Within DFT (r2SCAN), hexagonal Sr<sub>3</sub>InN<sub>3</sub> (strontium indium nitride) in P6<sub>3</sub>/m, No. 176 is found to have a convex hull distance ΔE<sub>hull</sub> of 71 meV/atom, an E<sub>coh</sub> of 3.77 eV atom⁻¹ and a density ρ of 4.87 g/cc.
orthorhombic K<sub>2</sub>Mn<sub>3</sub>Te<sub>4</sub> (potassium manganese telluride) in Ibam, No. 72 was studied in hybrid DFT (HSE06), where its computed bandgap equals 2.63 eV.
orthorhombic intermetallic Lu<sub>2</sub>Ni<sub>2</sub>Al in Immm, No. 71 was studied in DFT (r2SCAN), where its elastic stiffness C11 equals 178 GPa, its elastic stiffness C12 equals 74.7 GPa, its elastic stiffness C13 equals 88.8 GPa, its elastic stiffness C22 equals 192 GPa, its elastic stiffness C23 equals 58.8 GPa and its elastic stiffness C33 equals 155 GPa.
Within DFT (r2SCAN), LaRuPdSi2 in I-4m2 is found to have an E<sub>form</sub> of -0.91 eV atom⁻¹.